Calculated properties

| formula | case | functional | remark | result |
|---|---|---|---|---|
| reaction Si2H6* → 2 SiH3* on Si-terminated hexagonal MoSi2(10-11) | - | RPBE//rev-vdW-DF2 | the saddle is mainly another motion than the bond's breaking | apparent activation energy relative to the gas-phase reactant 1.30 eV |
| reaction Cu(hfac)(vtms)* → Cu(vtms)* + hfac* on Al-terminated θ-CuAl2(001) precovered with 5.5 CH3 per nm² | 1.83 nm² cell, hfac: hexafluoroacetylacetonate, vtms: vinyltrimethylsilane, SiC5H12 | r2SCAN+rVV10//rev-vdW-DF2 | the same calculation in rev-vdW-DF2 missed its lab check on clean surfaces' barriers; the surface itself rearranges; the layer rearranges into a higher form than its reference, and a lower one may exist | apparent activation energy relative to the gas-phase reactant -2.35 eV; change in apparent activation energy relative to the clean surface, both measured from the gas phase 0.96 eV |
| the reaction BH2N(C(CH3)(NCH(CH3)2))(CH(CH3)2)* → iPr-amd* + BH2* on Co(0001) | iPr-amd: N,N'-diisopropylacetamidinate | RPBE//rev-vdW-DF2 | - | apparent activation energy relative to the gas-phase reactant 1.15 eV |
| NiSi(111) surface reaction SiCl<sub>3</sub>N(C(CH<sub>3</sub>)(NCH(CH<sub>3</sub>)<sub>2</sub>))(CH(CH<sub>3</sub>)<sub>2</sub>) → SiCl<sub>2</sub>N(C(CH<sub>3</sub>)(NCH(CH<sub>3</sub>)<sub>2</sub>))(CH(CH<sub>3</sub>)<sub>2</sub>) + Cl (Ni/Si termination, all species adsorbed) | - | r2SCAN+rVV10//rev-vdW-DF2 | the same calculation in rev-vdW-DF2 missed its lab check | apparent activation energy relative to the gas-phase reactant -0.65 eV |
| reaction cyclo[CH(CH<sub>2</sub>CH<sub>3</sub>)CH<sub>2</sub>CH<sub>2</sub>CH<sub>2</sub>CH<sub>2</sub>]* → cyclo[C(CH<sub>2</sub>CH<sub>3</sub>)CH<sub>2</sub>CH<sub>2</sub>CH<sub>2</sub>CH<sub>2</sub>]* + H* on Si-terminated CoSi<sub>2</sub>(111) | - | RPBE//rev-vdW-DF2 | - | apparent activation energy relative to the gas-phase reactant 1.84 eV |
| loss of one H atom from adsorbed HCOOH to the Mo(110) surface, leaving HCOO* and H*, at a bromine precoverage of 5.3 atoms per nm² | slab cell with a surface area of 1.12 nm² | RPBE//rev-vdW-DF2 | the layer rearranges into a higher form than its reference, and a lower one may exist; any barrier to entering the layer is left out | apparent activation energy relative to the gas-phase reactant 0.36 eV |
| the reaction NiCp2* → Ni(Cp)* + (Cp)* on Ni-terminated δ-Ni2Si(100) (axes b < a < c) precovered with 6.4 CH3 per nm² | 1.57 nm² cell | RPBE//rev-vdW-DF2 | a lower path may have been missed; DFT didn't follow the whole path | apparent activation energy relative to the gas-phase reactant 2.52 eV |
| reaction Rh(C2H4)2(Cp)* → Rh(C2H4)(Cp)* + C2H4* on Rh(111) precovered with 1.9 (Cp) per nm² | slab cell with a surface area of 1.57 nm² | RPBE//rev-vdW-DF2 | any barrier to entering the layer is left out; only an estimate, as no saddle converged | apparent activation energy relative to the gas-phase reactant 1.91 eV |
| dissociation step *Si<sub>3</sub>H<sub>8</sub> → *SiH<sub>3</sub>SiH<sub>2</sub> + *SiH<sub>3</sub> on the (100) facet of CoSi terminated by both Co and Si | - | rev-vdW-DF2 | this method missed its lab check; it probably has a faster way to split | apparent activation energy relative to the gas-phase reactant -3.07 eV |
| loss of one H atom from adsorbed N<sub>2</sub>H<sub>4</sub> to the Ir(111) surface, leaving NH<sub>2</sub>NH* and H*, at a fluorine precoverage of 13.6 atoms per nm² | slab cell with a surface area of 1.03 nm² | r2SCAN+rVV10//rev-vdW-DF2 | the same calculation in rev-vdW-DF2 missed its lab check on clean surfaces' barriers; any barrier to entering the layer is left out | apparent activation energy relative to the gas-phase reactant -2.55 eV |
| the reaction SiCl4* → SiCl3* + Cl* on Si-terminated IrSi(011) (axes b < a < c) | - | RPBE//rev-vdW-DF2 | - | apparent activation energy relative to the gas-phase reactant 1.38 eV |
| the reaction SiH3CH3* → SiH2CH3* + H* on Si-terminated C54-TiSi2(111) | - | RPBE//rev-vdW-DF2 | only an estimate, as no saddle converged | apparent activation energy relative to the gas-phase reactant 0.29 eV |
| decomposition SiCl<sub>3</sub>F* → SiCl<sub>2</sub>F* + Cl* over Si-terminated PtSi(011), indexed with b < a < c | - | RPBE//rev-vdW-DF2 | - | apparent activation energy relative to the gas-phase reactant 0.89 eV |
| elementary step SiF<sub>2</sub>I<sub>2</sub>* → SiF<sub>2</sub>I* + I* on the Ru/Si-terminated (110) surface of RuSi in the CsCl structure type | - | optB88-vdW//rev-vdW-DF2 | the same calculation in rev-vdW-DF2 missed its lab check; it probably has a faster way to split | apparent activation energy relative to the gas-phase reactant -0.70 eV |
| BH<sub>2</sub>F(a) → BHF(a) + H(a) on the Ru(0001) facet | - | rev-vdW-DF2 | this method missed its lab check; a reactant or product has no intact minimum | apparent activation energy relative to the gas-phase reactant -2.12 eV |
| the reaction SiCl2F2* → SiCl2F* + F* on Si-terminated Mo3Si(110) | - | RPBE//rev-vdW-DF2 | DFT didn't follow the whole path | apparent activation energy relative to the gas-phase reactant 0.86 eV |